| Compound | Symmetry | System | Method | Remark | Result |
|---|---|---|---|---|---|
| quartz (silica) | P3₂21 | gallium–hydrogen complex (Ga_Si–Hᵢ), total magnetization (μB): 1 for q = -1, 0 for q = -2, metastable minimum for q = -1 | DD-r2SCAN | one charge is never the lowest (negative U); the pair isn't bound at some charges; one vibration describes it poorly; such values missed their lab check | HR factor, q = -1, starting at the q = -2 geometry 73; energy of the effective phonon mode at charge -1, 1D configuration coordinate for the -1/-2 transition 34 meV; HR factor, q = -2, starting at the q = -1 geometry 42; energy of the effective phonon mode at charge -2, 1D configuration coordinate for the -1/-2 transition 58 meV; emission linewidth at 0 K for hole capture by the -2 charge state 0.74 eV |
| monoclinic hafnium oxide | - | phosphorus at the oxygen position (P_O), O site surrounded by 4 Hf atoms averaging 2.20 Å away, m_tot(q = +5) = 0 μB, m_tot(q = +4) = 1 μB, q = +5 not in its ground-state configuration | r2SCAN meta-GGA | it has rearranged away from the named sites; one charge is never the lowest (negative U); an unsure charge correction; one vibration describes it poorly; such values missed their lab check | HR factor, q = +5, starting at the q = +4 geometry 28; energy of the effective phonon mode at charge +5, 1D configuration coordinate for the +5/+4 transition 59 meV; HR factor, q = +4, starting at the q = +5 geometry 75; energy of the effective phonon mode at charge +4, 1D configuration coordinate for the +5/+4 transition 30 meV; PL band width W(0 K) for electron capture by the +5 state 0.39 eV |